Simulation summary

Formula; Symmetry; Case; Method; Density of states at the Fermi level [states/(eV atom)]
Al; Fm-3m, no. 225; Ta randomly substituted for Al, 12.0 per 100 lattice sites; LDA on PBEsol geometries; 0.45